{"compound": "Ba2SrCa", "space_group": "P4mm", "system": "Cs substituting for Ba (next to 8 Ba, 4 Ca and 2 Sr), 1 in 16", "method": "BEEF-vdW", "remark": "doubtful: it includes the strain energy of another functional's geometry", "energy of substitution [eV]": 0.77}
{"compound": "ordered Ta0.5Nb2.5GaN", "space_group": "#38", "method": "r2SCAN+SOC", "remark": "doubtful: it includes the strain energy of another functional's geometry", "energy of mixing ΔE_mix (reference states: Ta3GaN and Nb3GaN, both in space group Cmcm) [meV per atom]": -2.550}
{"compound": "Pt7ZrGe2", "space_group": "#139", "system": "(1 0 0) surface, film 6.0 angstroms in thickness", "method": "PBEsol", "density of states within about 0.2 eV of the Fermi energy [states/eV per atom]": 0.508}
{"compound": "AgLa2Si", "system": "(010) slab, film thickness ~9 Å, plane indexed on the ordered lattice", "method": "r²SCAN", "density of states within about 0.2 eV of the Fermi energy [states/eV per atom]": 0.866}
{"compound": "PtCoNb2", "space_group": "#123", "system": "Co_{Pt} (q = 0), supercell of 32 atoms", "method": "PBEsol", "mean outward relaxation of the nearest neighbours around the defect [Å]": -0.051, "maximum change in position of a host atom [Å]": 0.089}
{"compound": "Pd4BiAs3", "space_group": "Imm2", "system": "(010) surface, 6.0 Å film", "method": "PBEsol", "WF [eV]": 5.00}
{"compound": "ZrBaP2", "space_group": "#166", "system": "(11-20) surface, film 7.8 angstroms in thickness", "method": "HSE06", "electron affinity (EA) [eV]": 2.79}
{"compound": "BiSnIn", "system": "(100) slab, thickness ≈ 9 Å", "method": "HSE06", "WF [eV]": 3.97}
{"compound": "ordered In0.625Ga0.375Te0.5Se0.5", "space_group": "#8", "method": "PET-MAD-S 1.6+D3(BJ) (machine-learned potential)", "enthalpy of formation [eV per atom]": -0.50}
{"compound": "SrCa3O4", "space_group": "Pm-3m", "method": "HISS", "calculated widest DOS gap near the Fermi level E_F [eV]": 5.869, "calculated energy gap between occupied and unoccupied states [eV]": 5.869}
{"compound": "Co4Cr", "space_group": "#87", "method": "r²SCAN", "remark": "doubtful", "atomic volume [A^3/atom]": 11.2}
{"compound": "Ga2CaAs2O7", "space_group": "#155", "method": "BEEF-vdW", "calculated widest DOS gap near the Fermi level E_F [eV]": 4.088, "calculated energy gap between occupied and unoccupied states [eV]": 4.088}
{"compound": "In3PtY4", "system": "(110) slab, ~10 Å thick, indexed on the ordered crystal's axes, outermost Y replaced by La", "method": "HSE06", "calculated band gap E_g [eV]": 0.00}
{"compound": "ordered Hf0.75Zr0.25SSe", "space_group": "#10", "system": "Bi_{Se} (next to 3 Hf), sublattice concentration 1/8", "method": "HSE06+D3(BJ)", "calculated energy gap between occupied and unoccupied states [eV]": 0.000}
{"compound": "NaCl-type scandium monosulphide", "method": "MS-PBEl", "density of states within about 0.4 eV of the Fermi energy [states/eV per atom]": 0.527}
{"compound": "La3Pt2NiIn3", "space_group": "P-62m", "system": "(10-10) surface, 13.1 Å film", "method": "r²SCAN", "density of states within about 0.2 eV of the Fermi energy [states/eV per atom]": 0.780}
{"compound": "BiInTe2", "space_group": "#160", "system": "(11-20) surface, film 11.0 angstroms in thickness", "method": "r2SCAN+SOC", "remark": "doubtful: it includes the strain energy of another functional's geometry", "E_surf [J/m²]": 0.26}
{"compound": "PbNiK2N6O12", "space_group": "#202", "system": "V_{K} (q = 0), supercell of 44 atoms", "method": "TASK", "net μ_spin per cell [μ_B]": 3, "largest atomic spin magnetic moment [μ_B]": 1.223}
{"compound": "ordered Ag2Te0.5S2.5", "space_group": "#87", "method": "PET-OMat-S (machine-learned potential)", "Hill shear modulus [GPa]": 16.93, "Hill Young's modulus E_H [GPa]": 46.28, "c11 [GPa]": 67.88, "c12 [GPa]": 40.43, "c13 [GPa]": 51.65, "c33 [GPa]": 130.7}
{"compound": "orthorhombic Sb2Se3", "space_group": "Pnma", "system": "sheet, 1 layer", "method": "LDA", "cleavage energy E_cl [J/m²]": 0.37}
{"compound": "NbCaSi2O7", "space_group": "#5", "system": "O_{i} (q = 0), supercell of 33 atoms", "method": "PBEsol", "density of states within about 0.4 eV of the Fermi energy [states/eV per atom]": 0.424}
{"compound": "CuAu3", "space_group": "#194", "method": "r2SCAN-L", "density of states within about 0.2 eV of the Fermi energy [states/eV per atom]": 0.316}
{"compound": "VInMgCl6", "space_group": "#149", "system": "Vac_{Cl} (q = 0), supercell of 27 atoms", "method": "PBEsol", "density of states within about 0.4 eV of the Fermi energy [states/eV per atom]": 0.435, "degree of spin polarisation around E_F [%]": 100, "net μ_spin per cell [μ_B]": 7, "largest atomic spin magnetic moment [μ_B]": 2.013}
{"compound": "KCsSiH6", "space_group": "#216", "system": "H_{i} (q = 0), supercell of 72 atoms", "method": "r²SCAN", "maximum change in position of a host atom [Å]": 1.845}
{"compound": "Al4La", "space_group": "#139", "system": "V_{Al} (q = 0) (4-fold site), La-rich limit, 25-atom supercell", "method": "PBEsol", "energy of formation [eV]": 0.00}
{"compound": "ReMo2SSe5", "space_group": "#8", "method": "r2SCAN+D3(BJ)", "a-axis length [Å]": 5.670, "lattice constant b [Å]": 9.791, "c [Å]": 6.688, "theoretical density [g cm⁻³]": 7.490, "mean nearest-neighbor separation [Å]": 2.454, "conventional-cell β [deg]": 106.0}
{"compound": "WSi", "space_group": "#129", "system": "(1 0 1) surface, film 11.0 angstroms in thickness", "method": "r²SCAN", "mean nearest-neighbor separation [Å]": 2.543, "distance between the top and bottom atomic planes of the slab [Å]": 10.07, "minimum distance between any two atoms [Å]": 2.510}
{"compound": "AlNaSe2", "space_group": "#12", "system": "(0 0 1) surface, film 5.6 angstroms in thickness", "method": "HISS", "calculated band gap E_g [eV]": 3.63}
{"compound": "Al2CuCo", "space_group": "#225", "system": "Al_{Cu} (q = 0), 32 atoms per supercell, pure elements as reference", "method": "LDA", "remark": "doubtful: it includes the strain energy of another functional's geometry", "energy of formation [eV]": 0.58}
{"compound": "ordered Si0.5Ge0.3Sn0.2", "space_group": "#44", "system": "V_{Sn} (q = 0) (next to 2 Ge and 2 Si), 30 atoms per supercell, pure elements as reference", "method": "revTPSS", "remark": "doubtful: it includes the strain energy of another functional's geometry", "energy of formation [eV]": 2.04}
{"compound": "AgNiPt2", "space_group": "#166", "system": "(11-20) surface, film 5.5 angstroms in thickness", "method": "HISS", "calculated band gap E_g [eV]": 0.00}
{"compound": "NiAs-type niobium(II) sulfide", "system": "N_{S}, sublattice concentration 1/18", "method": "r²SCAN", "density of states within about 0.4 eV of the Fermi energy [states/eV per atom]": 0.604}